Calculated properties

a dielectric-dependent hybrid + spin-orbit coupling predicts that the β-AlGaO3/β-Ga1.5Al0.5O3 interface (substrate: β-Al0.25Ga1.75O3(−201)) (remark: this method failed a lab check: barrier for holes) has a VBO (first layer relative to the second layer) of -0.157 eV.

HSE06 + spin-orbit coupling predicts that the InP/In0.9375Al0.0625As0.375P0.625 interface (substrate: InP(001)) has a CBO (second layer relative to the first layer) of -0.093 eV, a VBO (first layer relative to the second layer) of -0.205 eV, a calculated bandgap of the first layer of 1.384 eV and a calculated bandgap of the second layer of 1.086 eV.

r²SCAN with HSE06 band edges gives the TiNi3/6H-SiC(0001) interface (remark: this method failed its lab check) a ΦBn of 1.44 eV and a ΦBp of 1.47 eV.

r²SCAN+rVV10 with HSE06 band edges predicts that monolayer ZrNCl on Ti(10-11) (remark: the sheet didn't stay whole; this method failed a lab check: a barrier's change between two contacts, against spectra) has a ΦBn of -0.326 eV and a ΦBp of 3.207 eV.